Calculated properties

DFT (r2SCAN) predicts that Na4CaSi2Se6 [C2, #5] has an elastic constant (C44) of 14.3 GPa, an elastic constant (C55) of 21.0 GPa, an elastic constant (C66) of 18.3 GPa, an elastic constant (C15) of -0.5 GPa, an elastic constant (C25) of 2.1 GPa and an elastic constant (C35) of -1.2 GPa.
DFT (r2SCAN) predicts that rubidium neodymium tetraphosphate [C2/c, #15] has an elastic constant (C44) of 33.5 GPa, an elastic constant (C55) of 28.2 GPa, an elastic constant (C66) of 23.1 GPa, an elastic constant (C15) of -0.2 GPa, an elastic constant (C25) of 4.3 GPa and an elastic constant (C35) of 1.2 GPa.
r2SCAN+U gives FeAl2SnO6 [P1] an elastic constant (C44) of 60.2 GPa, an elastic constant (C55) of 89.8 GPa, an elastic constant (C66) of 114 GPa, an elastic constant (C14) of 10.1 GPa, an elastic constant (C15) of 10.3 GPa and an elastic constant (C16) of 1.1 GPa.
DFT (r2SCAN) predicts that LaY2Mg3Pt3 [Amm2, #38] has an elastic constant (C44) of 25.1 GPa, an elastic constant (C55) of 39.2 GPa and an elastic constant (C66) of 30.9 GPa.